{"formula": "H–Si(100)(2×1) with one Si–H bond per dimer atom", "case": "band of the antisymmetric deformation of CH3 bonded to C (mixed with the antisymmetric deformation of CH3 bonded to O; 4 modes per cell) at the reacting site after the step Si-H* + Hf(MeCp)2Me(OMe) → Si-Hf(MeCp)2(OMe)* + CH4, supercell cross-section 1.2 nm²", "xc": "r2SCAN+rVV10", "remark": "not checked against measurements; the product may have lower forms", "IR band intensity per simulation cell (electric field along the surface normal) [km/mol]": 12}
{"formula": "β-Si3N4(0001) with 6.0 NH2/nm² and 6.0 NH/nm²", "case": "band of the symmetric N-H stretch of weakly hydrogen-bonded NH2 bonded to Si (2 modes per cell) at the reacting site after the step N-H* + HfI4 → N-HfI3* + HI, supercell cross-section 1.5 nm²", "xc": "rev-vdW-DF2", "remark": "not checked against measurements; the product may have lower forms", "IR band intensity per simulation cell (electric field along the surface normal) [km/mol]": 37}